{"formula": "glassy InGaZnO4", "case": "O atom (bonded to 1 In and 2 Ga; 2.38 Å from the defect) at an O vacancy (charge 0; the missing O was bonded to 2 Ga and 1 Zn; nearest metals Ga at 1.1 Å, Zn at 2.1 Å, Ga at 2.8 Å, Ga at 3.0 Å and Ga at 3.2 Å)", "xc": "r2SCAN", "remark": "such values missed their lab check; a learned potential made the glass", "¹⁷O quadrupole coupling C_Q (eQV_zz/h) [MHz]": 5.29, "EFG asymmetry parameter η": 0.67}